DFT results

When gaseous LaCl3(OH2) (name: aquatrichlorolanthanum) is calculated with ωB97X-D3(BJ), the largest chlorine–lanthanum–oxygen bond angle is 112 °.